Computed values

- B2 MgSc (space group Pm-3m): DFT-PBE c44 57.79 GPa, Poisson's ratio (Hill) 0.249
- N3 Ti2 Zr1 (space group Immm): PET-OMat-S (machine-learned potential) V/N 10.5 Å^3/atom
- Br1 Cl1 N2 Zr2 (space group Pmm2): optB88-vdW V/N 20.7 Å^3/atom
- B2 Co3 Hf2 Pt3 (space group P4mm): MACE-MPA-0 (machine-learned potential) (remark: without LO-TO splitting) maximum zone-center phonon frequency (no LO-TO splitting) 627 1/cm
- O4 Os1 Sr1 Zn1 (space group I4mm), pressure: 1.5 GPa: DFT-PBE N(E) within ~0.2 eV of EF 0.423 states/eV per atom
- orthorhombic PtSi (space group Pnma), ε_biax = +3% in the (100) plane: DFT-PBE N(E) within ~0.2 eV of EF 0.257 states/eV per atom
- Pt2 Si1 (space group I4/mmm), uniaxial strain ε = +1.5% along [001]: rSCAN N(E) within ~0.2 eV of EF 0.233 states/eV per atom, mean Fermi velocity ⟨vF⟩ 11.44 10⁵ m/s
- TaW2 (space group Fmmm), +1.5% biaxial strain in the (001) plane: DFT-r2SCAN (remark: without LO-TO splitting) maximum zone-center phonon frequency (no LO-TO splitting) 194 1/cm
- Ba1 S6 Sn1 Ti2 (space group P4/mmm): DFT-PBE formation energy -1.13 eV atom⁻¹
- CsGaO2 (space group Fd-3m): PET-MAD-S 1.6 (machine-learned potential) V/N 18.6 Å^3/atom
- Cu5 Ni1 (space group C2/m), ε_biax = -1% in the (001) plane: TPSS N(E) within ~0.2 eV of EF 0.406 states/eV per atom
- Mn1 S1 (space group I-4m2): DFT-HSE06 calculated energy gap 3.43 eV